Computed values

Q: What does PBEsol give for trigonal ordered Cd0.25Zn0.75S0.75Te0.25 in P3m1 (at 2 GPa)?
A: The lowest zone-centre optic mode frequency (negative when imaginary) is 35.15 1/cm.

Task: estimate the r2SCAN result for triclinic AgCuSrSiSSe3 in P1 (on the lattice of SrCuAgGeSSe3).
Answer: lowest zone-centre optic mode frequency (negative when imaginary) 27.88 1/cm

Task: estimate the SevenNet-0 (machine-learned potential) result for Eu2Cu2SiGe in P-6m2.
Answer: lowest zone-centre optic mode frequency (negative when imaginary) 61.82 1/cm

Task: estimate the SevenNet-l3i5 (machine-learned potential) result for NaAu3SnTe4 in P-43m.
Answer: lowest zone-centre optic mode frequency (negative when imaginary) -43.76 1/cm